First-principles data

According to r2SCAN, tetragonal NbRu2Cu (P4/mmm) (same cell size and shape as NbRu2Pt) has a calculated band gap of 0.0 eV.
According to M06-2X, monoclinic SnWO5 (C2) (uniaxially strained by +1% along [010]) has a calculated band gap of 7.0 eV.
According to PBEsol, tetragonal RhCo4Ga5 (P4/mmm) (uniaxially strained by -1% along [001]) has a calculated band gap of 0.0 eV.
According to MN15, tetragonal Mg2BeZn2Te5 (I-4m2) has a calculated band gap of 3.8 eV.
According to HSE06, tetragonal PbGa2 (I4/mmm) has a calculated band gap of 0.0 eV.
According to PBEsol, Sc2Co3Si (P63/mmc) has a calculated band gap of 0.0 eV.
According to LDA, HfCu6Sb (P4/mmm) has a calculated band gap of 0.0 eV.
At the WC level, orthorhombic K2Au2SnTe4 (C222) shows a calculated band gap of 0.0 eV.
At the OFR2 level, rhombohedral ScBiO2 (R-3m) shows a calculated band gap of 0.0 eV.
At the AM05 level, tetragonal NbIr3Al2 (P4/mmm) shows a calculated band gap of 0.0 eV.
According to MS-PBEl, Fe11Si5 (Pm-3m) has a calculated band gap of 0.0 eV.
According to HSE03, orthorhombic LaTaN2O (Fmmm) (uniaxially strained by +1.5% along [100]) has a calculated band gap of 1.3 eV. As measured, unstrained LaTaN2O (perovskite) has an optical gap of 2.0 eV (powder, 298 K, diffuse reflectance onset).
According to HISS, triclinic C4H5BrN2O (P-1) (at 2 gigapascals) has a calculated band gap of 5.3 eV.
At the MN12-SX level, Ge2S3H2 (R-3) (-1.5% biaxial strain in the (0001) plane) shows a calculated band gap of 3.2 eV.
At the HSE06+D3(BJ) level, monoclinic AsSe (P21/c) (uniaxially strained by -1% along [010]) shows a calculated band gap of 1.8 eV. In the lab, unstrained AsSe (amorphous) shows an optical gap of 1.55 eV (298 K, photon energy where absorption coefficient is about 8 cm-1, optical transmission).
At the HSE06 level, monoclinic H8Mn3P2O12 (P21/c) (remark: not the ground state) shows a calculated band gap of 4.7 eV.